| Compound | System | Theory | Remark | Result |
|---|---|---|---|---|
| amorphous SiO₂ with a methylated surface, used as a model of SiOCH, having 2.8 Si-CH₃ and 1.4 OH per square nanometer | reaction O-H* + MoO2Cl2 → O-MoO2Cl* + HCl at a full inhibitor layer of bis(dimethylamino)dimethylsilane (bound by SiMe2(NMe2)2 + H* → SiC4H12N* + C2H7N; 0.7 per nm²), 1.45 nm² surface unit cell, gas-phase pressure of 10 Pa | transition-state theory on r²SCAN+rVV10 | not checked against measurements; one patch of a glass that a learned potential made; the slab may have a lower form; with estimated vibrations | log10 of the desorption rate constant of the gaseous product in s⁻¹ at 400 °C 13.0; log10 of the reaction probability per surface collision at 400 °C -8.8 |
| non-crystalline Al₂O₃ with 7.2 surface OH groups per square nanometer | reaction [C2H5O]* + MoCl5 → Cl* + [C2H5O]MoCl4 at a full inhibitor layer of ethanol (bound by EtOH + OH* → C2H5O* + H2O; 5.4 per nm²), less one molecule per cell,, 1.11 nm² surface unit cell, gas-phase pressure of 10 Pa | transition-state theory on optB88-vdW//r²SCAN+rVV10 | not checked against measurements; in the adsorbed product the ligand only bridges to the surface; one patch of a glass that a learned potential made; the slab has a lower form; with estimated vibrations | log10 of the desorption rate constant of the gaseous product in s⁻¹ at 400 °C 11.2 |
| β-Si3N4(0001) with 6.0 Si-H and 6.0 NH per nm² | reaction Si-H* + BuSH → Si-SBu* + H2 (BuSH = butanethiol), 1.50 nm² cell, gas at 10 Pa | transition-state theory on ωB97M-V//r²SCAN+rVV10 | not checked against measurements | log10 of the desorption rate constant of the gaseous product in s⁻¹ at 250 °C 12.7 |
| non-crystalline TiO₂ with 4.1 surface OH groups per square nanometer | reaction O-H* + TiCl4 → O-TiCl3* + HCl at a full inhibitor layer of acetic acid (bound by AcOH + OH* → C2H3O2* + H2O; 4.1 per nm²), less one molecule per cell,, 1.46 nm² surface unit cell, gas-phase pressure of 10 Pa | transition-state theory on r²SCAN+rVV10 | not checked against measurements; one patch of a glass that a learned potential made; with estimated vibrations | log10 of the desorption rate constant of the gaseous product in s⁻¹ at 250 °C 13.0; log10 of the reaction probability per surface collision at 250 °C -0.4 |